Calculated properties

ikunolite (Bi4S3) [R-3m] by r2SCAN+rVV10 -> mean imaginary part of the interband dielectric function from 800 to 2500 nm 16
Li4AgBr5 [P3m1] by r2SCAN+rVV10 -> m*_DOS (electrons) 0.62 m₀, effective DOS Nc (T = 300 K) 1.2e+19 cm^-3, energy of the next conduction band above the lowest one 0.60 eV, effective mass of holes 2.3 m₀, hole DOS effective mass 2.4 m₀, hole effective density of states (Nv) at 300 K 9.3e+19 cm^-3
HfMoC2 (hafnium molybdenum carbide) [R3m, No. 160] by r2SCAN -> Im ε_inter at ħω = 0.5 eV 7.8, Im ε_inter at ħω = 0.75 eV 8.3, Im ε_inter at ħω = 1 eV 7.2, Im ε_inter at ħω = 1.25 eV 5.5, Im ε_inter at ħω = 1.5 eV 8.4, Im ε_inter at ħω = 2 eV 23
Fe4 N12 O1 P6 [I-43m, No. 217] by r2SCAN -> m*_DOS (electrons) 9.1 m₀, effective DOS Nc (T = 300 K) 6.9e+20 cm^-3, E(next same-spin CB) − E(lowest CB) 0.04 eV, absolute energy difference between the majority- and minority-spin conduction band edges 0.04 eV, effective mass of holes 17 m₀, hole DOS effective mass 9.5 m₀
Ag-In-Sn compound AgInSn2 [R3m, No. 160] by r2SCAN -> small-sphere absorption in water over the 400–700 nm range 11 μm²/μm³, small-sphere absorption in water over the 700–1350 nm range 2.6 μm²/μm³
Ti-Ni-Pt compound TiNiPt2 [P4/mmm, No. 123] by r2SCAN -> mean Bader atomic volume of titanium 8.7 Å3, mean Bader atomic volume of nickel 11.2 Å3, mean Bader atomic volume of platinum 17.9 Å3
C14H12ClIN2O4 [P-1, No. 2] by r2SCAN+rVV10 -> carbon 2p occupation number per atom 2.6, centre of gravity of the occupied C 2p states with respect to the top of the valence band -4.73 eV, hydrogen 1s occupation number per atom 0.7, centre of gravity of the occupied H 1s states with respect to the top of the valence band -4.89 eV, oxygen 2p occupation number per atom 4.4, centre of gravity of the occupied O 2p states with respect to the top of the valence band -3.47 eV
La-Pt-Au-Ga compound La2Pt4AuGa3 [P-4m2, No. 115] by r2SCAN -> enthalpy of formation -0.99 eV atom⁻¹
Ho-Fe-Bi compound Ho6FeBi2 [P-62m, No. 189] by r2SCAN+rVV10 -> CIELAB lightness L* 71, CIE 1976 a* coordinate 0.00, b* value 0.00, chroma in the CIE L*a*b* colour space 0.00
Ag-Zn-Sn compound Ag12ZnSn3 [P4/mmm, No. 123] by r2SCAN -> partial DOS of Ag 4d states at EF per eV and Ag atom 0.050, partial DOS of Zn 3d states at EF per eV and Zn atom 0.005, partial DOS of Sn 5s states at EF per eV and Sn atom 0.086, partial DOS of Sn 5p states at EF per eV and Sn atom 0.63
TiRuZn4 [F-43m] by r2SCAN -> mean atoms-in-molecules (AIM) charge on Ti 1.43 e, mean atoms-in-molecules (AIM) charge on Ru -0.81 e, mean atoms-in-molecules (AIM) charge on Zn -0.15 e
La-Ga-Bi compound La8Ga2Bi [C2/m, No. 12] by r2SCAN -> plasma frequency ωp 2.19 eV, root mean square (RMS) electron velocity on the Fermi surface 2.43 ×10⁵ m/s, λ × ρ0 26.6 ×10⁻¹⁶ Ω m², minimum unscreened plasma frequency 1.93 eV, ħω_p (max) 2.53 eV, ρ0λ along the best axis 20.3 ×10⁻¹⁶ Ω m²
K2 O8 Rb1 Sc1 V2 [P-3m1, No. 164] by HSE06 -> theoretical smallest direct band-gap energy Eg,dir 4.81 eV, theoretical Eg (with SOC) 4.71 eV
Ce2 Mg1 N2 Se2 [C2/m, No. 12] by r2SCAN -> EFG tensor eigenvalue Vzz for Ce 21.4 ×10²¹ V/m², asymmetry parameter of the electric field gradient at Ce 0.67, EFG tensor eigenvalue Vzz for Mg -3.74 ×10²¹ V/m², asymmetry parameter of the electric field gradient at Mg 0.01, absolute value of the nuclear quadrupole coupling constant of magnesium 18.0 MHz, highest Mg NQR frequency 5.40 MHz
Zr-Ta-Mo-Ir compound ZrTaMoIr [F-43m, No. 216] by r2SCAN -> density of states at the Fermi level 0.26 per eV per atom
Rb3GaSe3 [C2/m] by r2SCAN+rVV10 -> mean atoms-in-molecules (AIM) charge on Rb 0.80 e, mean atoms-in-molecules (AIM) charge on Ga 1.05 e, mean atoms-in-molecules (AIM) charge on Se -1.15 e
P1 S3 Te1 [P21/c, No. 14] by r2SCAN+rVV10 -> incompressibility 13 GPa
Y-Mo-Fe-Co compound YMo2Fe5Co5 [P-1, No. 2] by r2SCAN -> mean Bader atomic volume of yttrium 14.2 Å3, mean Bader atomic volume of molybdenum 15.0 Å3, mean Bader atomic volume of iron 12.2 Å3, mean Bader atomic volume of cobalt 13.5 Å3
Br5 F1 Rb2 Tc1 [I4mm, No. 107] by r2SCAN+rVV10 shifted to the HSE06 gap -> ordinary index no at 589 nm (E ⊥ c) 2.08, nc(589 nm) 1.92
ordered Mg0.2Cd0.8Se [I-4, No. 82] by r2SCAN+rVV10 -> rate of change of the band gap with pressure 50.0 meV/GPa, theoretical band-gap deformation potential dE_g/d ln V -2.67 eV, theoretical volume deformation potential of the minimum direct band gap -2.67 eV, hydrostatic bulk modulus 53.3 GPa
Sr12Mn6O23 (strontium manganese oxide) [P-1, No. 2] by r2SCAN+U -> distance between the nearest manganese and oxygen atoms 1.86 Å, distance between the nearest strontium and oxygen atoms 2.44 Å
LaPtAl2Ge [I4mm] by r2SCAN -> single-crystal elastic constant C11 171 GPa, single-crystal elastic constant C12 60.6 GPa, single-crystal elastic constant C13 67.8 GPa, single-crystal elastic constant C33 181 GPa, single-crystal elastic constant C44 61.1 GPa, single-crystal elastic constant C66 63.3 GPa
Nb2MoS6 (niobium molybdenum sulfide) [C2/m, No. 12] by r2SCAN+rVV10 -> Im ε_inter at ħω = 0.5 eV 13, Im ε_inter at ħω = 0.75 eV 9.9, Im ε_inter at ħω = 1 eV 8.5, Im ε_inter at ħω = 1.25 eV 8.1, Im ε_inter at ħω = 1.5 eV 6.9, Im ε_inter at ħω = 2 eV 14
RbO3 (rubidium oxide) [P21/c, No. 14] by r2SCAN -> rubidium 4p occupation number per atom 6.0, centre of gravity of the occupied Rb 4p states with respect to the top of the valence band -9.49 eV, oxygen 2p occupation number per atom 4.0, centre of gravity of the occupied O 2p states with respect to the top of the valence band -3.82 eV